First-principles data

HSE06 gives InAlAsSb [P2221] a volume per atom of 28.7 Å^3/atom.